[harmonic transition-state theory on optB88-vdW//rev-vdW-DF2] RuOF4* dissociation to RuOF3* + F* at the (0001) surface of ruthenium (remark: the same calculation in rev-vdW-DF2 missed its lab check on barriers): log10 of the forward rate constant in s⁻¹ (200 °C) = 10.8, log10 of the forward rate constant in s⁻¹ (300 °C) = 11.3, log10 of the forward rate constant in s⁻¹ (400 °C) = 11.6, log10 of the backward rate constant in s⁻¹ (300 °C, per site at unit coverages) = 6.5, log10 of the reaction probability per collision from the gas (300 °C) = 0.0
[a mean-field microkinetic model on RPBE//rev-vdW-DF2 (worse than guessing on published processes)] MoSi2 film grown by thermal ALD from sequential MoF5 and Si2H6 exposures, in that order, on Si-terminated tetragonal-phase MoSi2(112), doses: 10 Pa for 2 s then 100 Pa for 10 s, with 5 s purges (remark: this model missed its lab check; growth from the precursor alone may be false; saturation is unsure, as dense layers rebuild the surface; etching; that may be false, as this functional puts deposition too far uphill): net Mo growth per cycle (400 °C) = -0.26 atoms/nm², net Si growth per cycle (400 °C) = -0.53 atoms/nm²
[PBEsol] cobalt disilicide, close-packed ledge of type A, with a fourfold microfacet, on (111)-oriented surfaces, CaF2 structure, unreconstructed (112) vicinal slab, single-height steps separated by 8.7 Å terraces ending in an intact Si-Co-Si sandwich, energetically preferred edge in PBEsol midway between the Si-rich and Co-rich limits, 1 additional Si per step period over bulk and terraces, most undercoordinated atom Si with 5 neighbors, for the silicon atom having 8 neighbors in a 2.76 Å radius: outward displacement from the bulk site (normal to the vicinal surface) = 0.06 Å, mean change in its bond lengths from the bulk = 0.2 %
[r2SCAN] ruthenium aluminide in Pm-3m, tensile loading in the [100] direction, uniaxial stress state: true tensile stress (at 1% tensile strain) = 2.36 GPa, true tensile stress (at 2.5% tensile strain) = 5.71 GPa, true tensile stress (at 5% tensile strain) = 10.8 GPa, true tensile stress (at 7.5% tensile strain) = 15.3 GPa, true tensile stress (at 10% tensile strain) = 19.3 GPa, true tensile stress (at 12.5% tensile strain) = 22.8 GPa
[optB88-vdW//rev-vdW-DF2] adsorbed MoO2I2 on Si-terminated Mo3Si(110) (remark: the same calculation in rev-vdW-DF2 missed its lab check): adsorption energy (negative if bound) = -3.86 eV, formation energy (against Mo(s), HI(g), H2O(g) and H2(g)) = -4.77 eV
[optB88-vdW//rev-vdW-DF2] surface reaction CH3CH2C(O)CCHC* + O* ⟶ CH3CHC(O)CCHC* + OH* on the Mo(110) slab (remark: not checked against measurements): reaction energy (each species adsorbed separately) = 0.95 eV
[HSE06 ΔSCF on r²SCAN geometries] a-InGaZnO4 at a low density of 5.24 g/cm³, In atom (neighbours O at 2.03, 2.09, 2.16, 2.20 and 2.29 Å; nearest metal Ga at 2.95 Å), melt-quench model no. 7, without defects (remark: not checked against measurements; a learned potential made the glass): core-level In 3d binding-energy shift (relative to its element's mean in the defect-free film) = 0.04 eV
[r2SCAN] N on O's site in amorphous In-Ga-Zn oxide (In:Ga:Zn = 3:1:1), charge +1, as N bonded to an O, with O bonded to In at 2.27 Å, In at 2.28 Å, In at 2.29 Å, and N bonded to Zn at 2.01 Å, Zn at 2.12 Å, In at 2.12 Å (remark: a learned potential made the glass): O-N bond length = 1.548 Å, highest harmonic wavenumber of the defect's atoms, with the host held = 705 cm-1, Bader charge of that O = -0.92 e, Bader charge of that N = -0.85 e
[HSE06] Al substituting for N in a TiN(001)/monoclinic ZrO2(010)/TiN(001) stack, 2.4 Å from the electrode's outer plane at interface 1, at a site bonded to 5 Ti, 9.2×10¹³ per cm² (remark: one site in one model; the defect moves or rebonds away from this site; includes another atom's leaving its site): Bader charge of the Al atom = 2.53 e
[ωB97M-V//ωB97X-D3(BJ)] gas-phase dissociative electron attachment e⁻ + InMe(vinyl) → InMe + C2H3⁻ (remark: not checked against measurements): thermochemical threshold energy at 0 K = 0.76 eV
[ωB97X-D3(BJ)] gas-phase ligand exchange between WF6 and Al(N(CH3)2)3 to form W(N(CH3)2)F5 and Al(N(CH3)2)2F: W-F distance (reacting bond in the first reactant) = 1.84 Å, W-F Mayer bond order (reacting bond in the first reactant) = 1.09, Hirshfeld charge on the W in the first reactant = 0.99 e, Al-N distance (reacting bond in the second reactant) = 1.78 Å, Al-N Mayer bond order (reacting bond in the second reactant) = 1.11, Hirshfeld charge on the Al in the second reactant = 0.58 e
[PBEsol ΔSCF on r²SCAN+rVV10 geometries] a-SiO2 (4.1 OH/nm²), Cl atom (in a molecule with no bond to the surface; bonded to Hf; accepting 2 H bonds from O) of intact adsorbed HfCp2Cl2, θ = 0.69 nm⁻² (remark: not checked against measurements; one small patch, and a learned potential made the glass; the surface is metastable, as it has a lower form): core-level Cl 2p3/2 binding-energy shift (relative to Cl bonded to Hf in gaseous HfCp2Cl2) = 0.27 eV
[scalar-relativistic Hartree-Fock] isolated neutral Hf–Pt atom pair, lowest electronic state found, head-on collision, vs. center-of-mass energy (remark: not checked against measurements): distance of closest approach (at 300 eV) = 0.989 Å, distance of closest approach (at 1000 eV) = 0.763 Å, distance of closest approach (at 3000 eV) = 0.580 Å
[HSE06] Al6Re in Cmcm (remark: not checked against measurements): ballistic conductance per area (across the (001) plane) = 0.315 ×10¹⁵ S/m², ballistic conductance per area (across the (100) plane) = 0.175 ×10¹⁵ S/m², ballistic conductance per area (across the (010) plane) = 0.273 ×10¹⁵ S/m², ballistic conductance per area (across the (110) plane) = 0.227 ×10¹⁵ S/m², ballistic conductance per area (across the (101) plane) = 0.236 ×10¹⁵ S/m², ballistic conductance per area (across the (011) plane) = 0.274 ×10¹⁵ S/m²
[PBE0-D3(BJ)/SMD//B3LYP-D4] the aqueous cleavage of the Si-O bond of Si(OH)3-OSi(OH)3 (a cluster model of SiO2) by water, 3 further explicit waters, in pure water, associative path (remark: this method missed its lab check): Gibbs energy barrier at 25 °C (largest rise from the reactants or any minimum reached first) = 79.7 kJ/mol, log10 of the Eyring rate per bond in s⁻¹ (25 °C, in pure water) = -1.2
[r²SCAN+rVV10] slab model of the monoclinic HfO2 (101) surface (P21/c, free-standing, 8 cation layers), surface loading of 2 H2O for every 41 Å² of each face (remark: not checked against measurements): mean bond length in cation layer 1 (counted from the surface, mean of both faces) = 2.072 Å, mean bond length in cation layer 2 (counted from the surface, mean of both faces) = 2.129 Å, mean bond length in cation layer 3 (counted from the surface, mean of both faces) = 2.121 Å, mean bond length in cation layer 4 (counted from the surface, mean of both faces) = 2.124 Å
[TASK] interstitial H near the Si(111)/SiO2 interface, distance to interface 2 = 5.3 Å, in a-SiO2, CN(O) = 1 at q = +1, CN(Si) = 1 at q = -1 (remark: one site in one model; the same calculation in HSE06 missed its lab check): transition level above valence band of Si (+1/-1) = 0.64 eV
[scalar-relativistic LDA] isolated neutral Rh–Au atom pair, CM-frame energies, classical scattering off the repulsive wall of the lowest electronic state found (remark: not checked against measurements): momentum-transfer cross section (at 100 eV) = 5.24 Å², momentum-transfer cross section (at 300 eV) = 3.47 Å², momentum-transfer cross section (at 1000 eV) = 2.05 Å², momentum-transfer cross section (at 3000 eV) = 1.16 Å²
[r²SCAN with a full core hole] amorphous In-Zn-O with In:Zn = 1:1, O atom (neighbours Zn at 1.92 Å (which has 4 O), Zn at 2.09 Å (4 O), In at 2.25 Å (6 O), In at 2.36 Å (6 O)), no defects, quench #1, broadening = 1 eV, energy calibrated to expt. ZnO peak (remark: such values missed their lab check; a learned potential made the glass): onset of the O K-edge absorption (where the cross-section reaches 0.25 Mb) = 531.42 eV, centroid of the O K-edge absorption (over 528 to 548 eV) = 538.07 eV, peak energy of the O K-edge absorption (1st of 3 peaks) = 533.2 eV, peak energy of the O K-edge absorption (2nd of 3 peaks) = 537.9 eV, peak energy of the O K-edge absorption (3rd of 3 peaks) = 543.1 eV
[ωB97X-D3(BJ)] gaseous RhCp(NMe3)⁻, doublet, anion of: (cyclopentadienyl)(trimethylamine)rhodium (remark: a ground state's spin is unsure; the ion is at best metastable): shortest Rh-C distance (center to ligand) = 2.228 Å, longest Rh-C distance (center to ligand) = 3.038 Å, Rh-N distance = 2.191 Å, Cp-Rh-N angle = 146 degrees
[HSE06 on r²SCAN geometries] amorphous Ga-Zn oxide (Ga:Zn = 1:2), O atom (bonded to 1 Ga and 2 Zn; 3.13 Å from the defect) at interstitial H (charge -1; as a hydroxyl; nearest metals Zn at 2.4 Å, Ga at 2.5 Å, Zn at 2.5 Å, Zn at 2.5 Å and Ga at 3.0 Å) (remark: such values missed their lab check; a learned potential made the glass; metals trap two of the electrons, and in HSE06 such forms are almost never as stable as charge +1; the sign means little, as η is near 1): quadrupole coupling C_Q of ¹⁷O = -4.56 MHz
[ωB97M-V//ωB97X-D3(BJ)] gaseous SiCl2BrI, name: bromodichloroiodosilane (remark: not checked against measurements): adiabatic electron affinity = 1.33 eV, anion vertical detachment energy = 2.80 eV
[ωB97M-V//ωB97X-D3(BJ)] gas-phase dissociation La(OMe)2⁺ → La(OMe) + OCH3⁺ (rearranged) (remark: not checked against measurements): dissociation energy at 0 K = 6.99 eV
[r²SCAN-D4//ωB97X-D3(BJ)] ligand redistribution Rh(CH2CHCH2)3(g) + SiH(CH3)3(g) → RhH(CH2CHCH2)2(g) + Si(CH2CHCH2)(CH3)3(g) (remark: not checked against measurements): reaction enthalpy at 298 K = 19.4 kJ/mol